In6P3NSb2 in P3m1 by M06-SX -> calculated energy band gap 0.0 eV
Cd3CaO4 in Cmmm, +0.5% biaxial strain in the (001) plane by HSE06 -> calculated energy band gap 1.5 eV
Cs₂CeI₆ in P3̄m1 by r²SCAN -> calculated energy band gap 0.9 eV
Al5B2P2As5 in R3m, +1% biaxial strain in the (0001) plane by HSE06 -> calculated energy band gap 1.1 eV
ScAl₆BP₈ in P3m1 by HSE06 -> calculated energy band gap 1.5 eV
Cs2I3Br in C2/m by PBEsol -> calculated energy band gap 1.1 eV
Nb₂W₂CN₂ in P1 by HSEsol -> calculated energy band gap 0.0 eV
Ni₂Ru₃ in Immm by PBEsol -> calculated energy band gap 0.0 eV
okayamalite (Ca₂B₂SiO₇) by DD-r2SCANH -> calculated energy band gap 9.4 eV
CrCu₂ZnN in P4/mmm, (001) biaxial strain, ε∥ = -4.5%, ε⊥ = 0 by PBEsol+SOC -> calculated energy band gap 0.0 eV
Mo₂WPt₆Cu₃ in Cmmm, +2% biaxial strain parallel to (001) by HSE06 -> calculated energy band gap 0.0 eV
Ce₂Ru₂Al₂C in C2/m by HSEsol -> calculated energy band gap 0.0 eV
Mg₂GeSiP₄ in I4̄ by HSE06 -> calculated energy band gap 2.1 eV
TiVIr₆ in P6̄m2, pressurized to 10 GPa by HSE06 -> calculated energy band gap 0.0 eV
MgCd6S7 in R3m by HSE06 -> calculated energy band gap 2.3 eV
LaIrPdSb2 in P4/nmm, on the lattice of LaCoPdSb2 by HSE06 -> calculated energy band gap 0.0 eV
BaHgGe in P6₃/mmc by PBEsol -> calculated energy band gap 0.0 eV
VTiNbS₆ in Cm, -2.25% strain applied along the [010] axis by TM -> calculated energy band gap 0.0 eV
ordered Ga₀.₃₇₅Al₀.₆₂₅N in P1, P1-ordered, unlike-pair fraction 50% by PBE0@PBE -> calculated energy band gap 5.3 eV
PtI₂Br in C2/c, -1% biaxial strain parallel to (001) by HSE06 -> calculated energy band gap 1.1 eV
HfZrSeO₅ in Pm, -1% strain applied along the [010] axis by r2SCAN50 -> calculated energy band gap 4.4 eV
NaFeP in P4/nmm by r2SCAN-L -> calculated energy band gap 0.0 eV
RuAgCu₂ in P2/m, lattice fixed to that of NiAgCu₂ by WC -> calculated energy band gap 0.0 eV
PuB₁₂ in Fm3̄m, uniaxial strain ∥ [001]: +3%, transverse dimensions constant by HSE06 -> calculated energy band gap 0.0 eV